Calculations on the etch step (*N)2GeF2 + HF(g) → (*N)GeF3···*NH (HF adding across the Ge-N back bond; once the site has reacted with 1 HF; Ge in place of the reacting Si atom; the site also has a dative bond to *NH2) on β-Si3N4(0001) terminated with 6.0 NH2/nm² and 6.0 NH/nm² (1.50 nm² supercell) with transition-state theory on HSE06-D3(BJ)//r²SCAN+rVV10 (remark: r2SCAN+rVV10 missed its lab check on barriers) yield a log10 r (r in s⁻¹ per free site) from the gas phase at 1 Torr, 250 °C of 2.2, a log10 r (r in s⁻¹ per free site) from the gas phase at 1 Torr, 600 °C of 2.1, a common logarithm of the elementary-step rate constant in s⁻¹ at 25 °C, referenced to the adsorbed state of -1.4, a common logarithm of the elementary-step rate constant in s⁻¹ at 250 °C, referenced to the adsorbed state of 4.5 and a common logarithm of the elementary-step rate constant in s⁻¹ at 600 °C, referenced to the adsorbed state of 7.6. Calculations on the reaction Si-H* + VCl4 → Si-VCl3* + HCl (ligand exchange on a hydrogen-ended surface) on Si(100)-(2×1), with one H on each dimer atom (1.18 nm² cell) with transition-state theory on HSE06-D3(BJ)//r²SCAN+rVV10 (remark: not checked against measurements) yield a log10 r (r in s⁻¹ per free site), from the gas phase at 1 Torr and 100 °C of -7.5, a log10 r (r in s⁻¹ per free site), from the gas phase at 1 Torr and 200 °C of -5.7, a log10 r (r in s⁻¹ per free site), from the gas phase at 1 Torr and 300 °C of -4.5, a log10 r (r in s⁻¹ per free site), from the gas phase at 1 Torr and 400 °C of -3.6, a log k (base 10, s⁻¹) referenced to the adsorbed state, T = 100 °C of -2.1 and a log k (base 10, s⁻¹) referenced to the adsorbed state, T = 200 °C of 0.9. Calculations on the reaction O-GaEt2* + NH2 → O-GaEt(CH2CH2)* + NH3 (hydrogen abstraction by a radical; following O-H* + GaEt3 → O-GaEt2* + C2H6; the grafted Ga is bonded to one O and one OH of the surface) on α-cristobalite SiO2(101) surface with 4.9 single silanol groups/nm² (cell area 1.63 nm²) with transition-state theory on HSE06-D3(BJ)//r²SCAN+rVV10 (remark: not checked against measurements; depends by tenths of an eV on whether the radical is hydrogen-bonded; depends on whether the radical takes a hydrogen bond) yield a log10 of the barrier-crossing rate in s⁻¹ per vacant site from the gas phase at 200 °C and 1 Torr of 5.1, a log10 of the barrier-crossing rate in s⁻¹ per vacant site from the gas phase at 300 °C and 1 Torr of 4.5, a log10 of the barrier-crossing rate in s⁻¹ per vacant site from the gas phase at 400 °C and 1 Torr of 4.1, a decadic logarithm of the unimolecular rate constant (s⁻¹) for reaction of the adsorbed complex at 100 °C of 9.4, a decadic logarithm of the unimolecular rate constant (s⁻¹) for reaction of the adsorbed complex at 200 °C of 9.8 and a decadic logarithm of the unimolecular rate constant (s⁻¹) for reaction of the adsorbed complex at 300 °C of 10.1. With transition-state theory on HSE06-D3(BJ)//r²SCAN+rVV10 with a ωB97M-V cluster correction, we obtain for the etch step (*Ge)2(*GeBr)GeBr + HF(g) → (*Ge)2GeBrF + *GeHBr (HF breaking the Ge-Ge dimer bond) on Br-Ge(100) surface (2×1, 1 Br on each dimer atom) (cell area 1.28 nm²) (remark: r2SCAN+rVV10 missed its lab check on barriers) a log₁₀ of the barrier-crossing rate (s⁻¹ per free site) from the gas phase at 25 °C and 1 Torr of -24.7, a log₁₀ of the barrier-crossing rate (s⁻¹ per free site) from the gas phase at 250 °C and 1 Torr of -12.8, a log₁₀ of the barrier-crossing rate (s⁻¹ per free site) from the gas phase at 600 °C and 1 Torr of -6.4, a decadic logarithm of the barrier-crossing rate constant in s⁻¹ from the adsorbed state at 25 °C of -17.9 and a decadic logarithm of the barrier-crossing rate constant in s⁻¹ from the adsorbed state at 250 °C of -4.8.